* gaseous Co(SiH3)(CO)4⁻, doublet, anion of: tetracarbonyl(silyl)cobalt: ωB97X-D3(BJ) Co–Si interatomic distance 2.291 Å, shortest Co–C bond length (central atom to ligand) 1.762 Å, longest center-to-ligand Co–C distance 2.035 Å, minimum bond angle θ(C–Co–C) 91 °, largest angle subtended at Co by two C atoms 120 °, min ∠C-Co-Si 86 °